r2SCAN+rVV10 run on potassium nickel fluoride K₂NiF₆ (Fm-3m, No. 225), V_F⁰, 36-atom supercell, referenced to the pure elements finished: formation enthalpy = 2.42 eV
r2SCAN+rVV10 run on Nb₂VMo intermetallic (Fm-3m, No. 225), Nb_Mo⁰, 32-atom supercell, referenced to the pure elements (remark: doubtful: it includes the strain energy of another functional's geometry) finished: formation enthalpy = 0.40 eV
r2SCAN meta-GGA run on Ga₅Al₇ intermetallic (C2/m, No. 12), V_Al⁰ (next to 6 Al and 6 Ga), Al-rich environment, 36 atoms per supercell finished: formation enthalpy = 0.19 eV
vdW-DF-cx run on CaLaRh₂ intermetallic (P4/mmm, No. 123), Rh_La⁰, 32-atom supercell, referenced to the pure elements (remark: doubtful: it includes the strain energy of another functional's geometry) finished: formation enthalpy = 3.10 eV
HSE06 hybrid DFT run on Pd₄CuIn intermetallic (C2/m, No. 12), Cu_Pd⁰ (next to 2 Cu, 3 In and 7 Pd), 36-atom supercell, referenced to the pure elements (remark: doubtful: it includes the strain energy of another functional's geometry) finished: formation enthalpy = 0.24 eV
HSE06 hybrid DFT run on MgAg₆Al intermetallic (P4/mmm, No. 123), V_Ag⁰ (site 1 of 2), 32-atom supercell, referenced to the pure elements (remark: doubtful: it includes the strain energy of another functional's geometry) finished: formation enthalpy = 0.82 eV
r2SCAN+rVV10 run on potassium gallium chromium oxide KGaCr₂O₈ (C2/m, No. 12), V_Cr⁰, 36-atom supercell, referenced to the pure elements (remark: doubtful: it includes the strain energy of another functional's geometry) finished: formation enthalpy = 10.68 eV
DFT (PBEsol) run on titanium tantalum tungsten carbide Ti₃TaWC₅ (R3m, No. 160), V_Ti⁰ (site 2 of 3), 40-atom supercell, referenced to the pure elements (remark: doubtful: the cell's symmetry or starting geometry may have kept it from a lower structure) finished: formation enthalpy = 7.76 eV